DFT results

With PBE+D3(BJ), we obtain for I<sub>3</sub>P<sub>3</sub>Ti<sub>2</sub> (No. 6) an E<sub>form</sub> of -0.55 eV atom⁻¹.
With PBE, we obtain for Ba<sub>2</sub>BiO<sub>6</sub>Ta (No. 225) an electron band mass of 0.78 m₀.
With PBE, we obtain for FeO<sub>6</sub>Sr<sub>2</sub>Zr (No. 225) (+1.6% uniaxial strain along [110], other dimensions held) a mean nearest-neighbour distance of 2.099 angstrom, a shortest bond length from O to its first coordination sphere of 1.891 angstrom and a distance from oxygen to the furthest atom in its first coordination sphere of 2.089 angstrom.
Calculations on SnGe2SeTe2 (P3m1) (+1.8% shear strain between [0001] and [1-100]) with PBE yield a total energy per atom referenced to zero strain of 0.665 meV atom⁻¹ and a shear stress of 0.412 GPa.